First-principles data

Crystal  Symmetry  Functional  Strongest infrared line [cm-1]  Strongest infrared line's intensity [km/mol]  Total infrared intensity [km/mol]  Highest polar longitudinal frequency [cm-1]
Cu3PSe3S  Cm  r²SCAN  408  433  1225  422
lithium hexafluorozirconate (Li2ZrF6)  C2/c, monoclinic  r²SCAN  237  536  3361  684
Sr6Te3Se2S  C2/m, monoclinic  r2SCAN+rVV10 and r2SCAN  137  431  2498  218
YTiSi2O7  C2, monoclinic  r2SCAN+U and HSE06  875  1671  10215  1107
Ag4InF7 (silver indium fluoride)  P-1, triclinic  r²SCAN  354  505  2353  581
CdBeS2 (cadmium beryllium sulfide)  Pmc21, orthorhombic  r²SCAN  398  570  1906  610
SrCaSi2P4  I-4, tetragonal  r²SCAN  499  1686  4387  534
MnN2O2  P21/m, monoclinic  r2SCAN+rVV10 and HSE06  423  1655  3331  2417
SrZrSi2O7  P21/c, monoclinic  r²SCAN  944  1891  10208  1118
Ca2InAlS5  Cmc21  r²SCAN  213  911  4365  525
MnMoF5 (manganese molybdenum fluoride)  C2/c, monoclinic  r2SCAN+U and HSE06  519  748  2159  657
Zn3Al2S6 (zinc aluminum sulfide)  R3, rhombohedral  r²SCAN  441  940  4002  482
NbSeCl3  P2/c, monoclinic  r2SCAN+rVV10 and r2SCAN  327  212  773  379
Cu3NbSe3S  R3m  r²SCAN  322  148  313  423
SrGaAsO  P63mc, hexagonal  r²SCAN  324  778  2004  644
BaLa2O4  Fd-3m  r²SCAN  206  2161  5743  492
Na2RuO3 (sodium ruthenium oxide)  C2/c, monoclinic  r2SCAN and HSE06  442  827  3511  662
BaCuV2O7 (barium copper vanadium oxide)  Pnma, orthorhombic  r2SCAN and HSE06  746  2943  8453  1059
BaCrSi4O10  P4/ncc, tetragonal  r2SCAN+U and HSE06  1006  2706  12243  1285
lead hexafluorozirconate (PbZrF6)  Cmme, orthorhombic  r²SCAN  432  873  3466  596
Zn2TeS  P-4m2, tetragonal  r²SCAN  251  489  967  295
NaScP2S6  Fdd2, orthorhombic  r²SCAN  292  526  3493  613
Ca3PN  Pnma, orthorhombic  r²SCAN  346  1000  4960  505
La2Ti3O9 (lanthanum titanium oxide)  P-1, triclinic  r²SCAN  581  2288  17786  871
Mg4NiO5 (magnesium nickel oxide)  C2/m, monoclinic  r2SCAN+U and HSE06  401  1265  5868  701
CaY2Te2Se2  P2/m, monoclinic  r2SCAN+rVV10 and r2SCAN  148  513  2236  259
plutonium trifluoride (PuF3)  P63/mmc, hexagonal  r2SCAN and HSE06  166  513  1144  458
La2MgNiO6 (lanthanum magnesium nickel oxide)  C2/m, monoclinic  r2SCAN+U  620  962  7716  703
PbZr3O8 (lead zirconium oxide)  I-42m, tetragonal  r²SCAN  416  3602  14119  702
RbOH·H2O  Cmc21, orthorhombic  r²SCAN  2630  3812  6455  3705
Zn2SnGeN4  I-4, tetragonal  r²SCAN  549  2316  7129  756
CuAlTeS  Cc, monoclinic  r²SCAN  413  399  1224  450